DFT results

PET-OMAD-S (machine-learned potential) run on ordered Ta₀.₅Nb₀.₅Pd₂ (Cmmm, No. 65) finished: energy of mixing ΔE_mix (reference states: TaPd₂ and NbPd₂, both in space group I4/mmm) = -0.943 meV atom⁻¹